product complex of the vapor-phase ligand redistribution RhCl3 + Ga(CH3)3 → Rh(CH3)Cl2 + Ga(CH3)2Cl, spin multiplicity 1 by ωB97X-D3(BJ) -> Hirshfeld fragment charge (first reactant) -0.26 e
Ti5Si3 (P63/mcm), B migration by the interstitial mechanism by r²SCAN (remark: not checked against measurements) -> activation energy for migration along [001] neglecting zero-point energy 2.85 eV, ZPE-corrected diffusion barrier along [001] 2.83 eV
amorphous Na2Si2O5, one Ar atom, at one cell's bottleneck, in a ring of 4 Na, 3 Si and 7 O atoms, centred 0.98 Å from the nearest atom of the undisturbed glass, closest contact Ar to O 2.71 Å by PBE0-D3(BJ) on r2SCAN+rVV10 geometries (remark: not checked against measurements; a learned potential made the glass; bonds of the glass change) -> activation energy for permeation, from the gas phase to the top of the easiest path through the glass 1.67 eV, energy barrier for diffusion along the easiest path through the glass (highest point minus lowest-energy site) 1.58 eV
θ-TaN (P-6m2), Re migration by the vacancy mechanism, path: the lowest for long-range travel within one plane, on Ta's site, paired with a vacancy of Ta by GGA-PBEsol (remark: a rival form or path lies close; not checked against measurements) -> energy barrier to migration with the cell volume changed hydrostatically by -1.5% 3.901 eV, energy barrier to migration with the cell volume changed hydrostatically by +1.5% 3.521 eV, diffusion barrier at -2% equibiaxial strain in the (001) plane 4.156 eV, diffusion barrier at +2% equibiaxial strain in the (001) plane 3.191 eV, lowest migration barrier over all orientations with uniaxial stress along [100] giving -1% strain 3.723 eV, lowest migration barrier over all orientations with uniaxial stress along [100] giving +1% strain 3.582 eV
amorphous indium zinc oxide with an atomic In:Zn ratio of 1:3, O atom (of a hydroxyl; neighbours Zn at 1.94 Å (which has 4 O), In at 2.06 Å (6 O); H at 0.999 Å; 1.0 Å from the defect) at interstitial H (charge +1; as a hydroxyl; nearest metals Zn at 2.3 Å, Zn at 2.5 Å, In at 2.6 Å, In at 2.9 Å and Zn at 2.9 Å) by LAK on r2SCAN geometries (remark: such values missed their lab check; a learned potential made the glass; includes a lasting rearrangement of the glass) -> ¹⁷O C_Q -5.36 MHz, EFG tensor asymmetry 0.72
aqueous-phase attack of the HF2⁻ ion that cleaves the Si–N bond of SiF3-N(SiH3)2 (a cluster representing silicon nitride), with 6 extra explicit water molecules and 1 M etchant, via an associative route by ωB97M-V/SMD//B3LYP-D4 (remark: this method missed its lab check) -> G(TS4) − G(separated reactants) for Si-N cleavage at 25 °C -46.0 kJ/mol, ΔGPC relative to isolated reactants (T = 25 °C) -61.8 kJ/mol
Cu (Fm-3m), palladium impurity atom on the (111) facet, unreconstructed vicinal (557) surface, A-type steps, terrace width 12.4 Å, one Pd per 7.6 Å of step length, relative to Pd substituting for a surface Cu atom at the terrace center by GGA-PBEsol (remark: not checked against measurements) -> E_site (solute replacing Cu at the step edge) 0.08 eV, substitutional site energy at a surface-layer Cu position at the step bottom -0.05 eV, E_site (solute adatom attached to the step, μ_Cu = E_bulk per atom) 0.49 eV, site energy of the solute adsorbed on the terrace, with a bulk reservoir for the extra copper atom 1.39 eV
substitutional Cl on the Ni site at the coincidence-site-lattice interface between Si-terminated NiSi2(111) and N-terminated TiN(111), 1 solute per 0.88 nm², 7:12 surface unit cell match, twist angle 10.9°, TiN strain -2.8% and -2.8% by r²SCAN (remark: this method missed its lab check; an idealized interface, with no sites tried inside the TiN; the fracture surfaces are metastable; the conductor would break within itself first) -> Δ(2γ_int) per solute atom in the Rice-Wang model, solute on the NiSi2 fracture surface (negative = embrittling) -2.74 eV, solute-induced change in the work of separation per unit area, with the solute left on the NiSi2 fracture surface -0.50 J/m²